{"compound": "Zr2NiS4", "space_group": "#8", "system": "uniaxial [010] strain of -3%", "method": "r2SCAN", "unit-cell edge length a [Å]": 13.40, "lattice parameter b [Å]": 3.576, "cell parameter along the c axis [Å]": 6.360, "crystallographic density Dx [g/cm3]": 4.605, "nearest-neighbor distance averaged over all atoms [Å]": 2.355, "minimum distance from Zr to its nearest neighbors [Å]": 2.539}
{"compound": "Ge5SnS5Se", "space_group": "#156", "system": "at 1.5 GPa", "method": "PBEsol", "unit-cell edge length a [Å]": 3.799, "cell parameter along the c axis [Å]": 18.95, "crystallographic density Dx [g/cm3]": 5.055, "nearest-neighbor distance averaged over all atoms [Å]": 2.625, "minimum distance from S to its nearest neighbors [Å]": 2.583, "largest S–ligand distance in the first coordination shell [Å]": 2.750}
{"compound": "Cs3RhF6", "space_group": "C2/m", "system": "+1% uniaxial strain along [010]", "method": "r2SCAN", "unit-cell edge length a [Å]": 11.41, "lattice parameter b [Å]": 6.589, "cell parameter along the c axis [Å]": 6.854, "crystallographic density Dx [g/cm3]": 4.785, "nearest-neighbor distance averaged over all atoms [Å]": 2.288, "minimum distance from Rh to its nearest neighbors [Å]": 1.994}
{"compound": "Nb4Mo3Ru2", "space_group": "P-3m1", "method": "r2SCAN", "unit-cell edge length a [Å]": 4.500, "cell parameter along the c axis [Å]": 8.295, "crystallographic density Dx [g/cm3]": 9.835, "nearest-neighbor distance averaged over all atoms [Å]": 2.743}
{"compound": "Ti9Zn3CN2", "space_group": "P-3m1", "method": "r2SCAN", "unit-cell edge length a [Å]": 5.811, "cell parameter along the c axis [Å]": 7.105, "crystallographic density Dx [g/cm3]": 5.330, "nearest-neighbor distance averaged over all atoms [Å]": 2.221}
{"compound": "Ga2AlAs3", "space_group": "#119", "system": "ε_biax = -1.2% in the (001) plane", "method": "r2SCAN", "unit-cell edge length a [Å]": 3.964, "cell parameter along the c axis [Å]": 17.17, "crystallographic density Dx [g/cm3]": 4.814, "nearest-neighbor distance averaged over all atoms [Å]": 2.443, "minimum distance from Al to its nearest neighbors [Å]": 2.444, "largest Al–ligand distance in the first coordination shell [Å]": 2.444}
{"compound": "NiTa2O6", "space_group": "#136", "method": "r2SCAN", "unit-cell edge length a [Å]": 4.731, "cell parameter along the c axis [Å]": 9.102, "crystallographic density Dx [g/cm3]": 8.421, "nearest-neighbor distance averaged over all atoms [Å]": 1.990, "lab value": "a = 4.7, c = 9.1 Å (trirutile)"}
{"compound": "Rb2KAg3Sb2", "space_group": "#166", "system": "ε_biax = -1% in the (10-10) plane", "method": "r2SCAN", "unit-cell edge length a [Å]": 6.398, "cell parameter along the c axis [Å]": 22.68, "crystallographic density Dx [g/cm3]": 4.868, "nearest-neighbor distance averaged over all atoms [Å]": 3.104, "minimum distance from Rb to its nearest neighbors [Å]": 3.614, "largest Rb–ligand distance in the first coordination shell [Å]": 4.115}